According to AM05, KCO2H (Cmcm) (+2% biaxial strain in the (100) plane, other dimensions held) has a computed min. direct gap of 4.414 eV.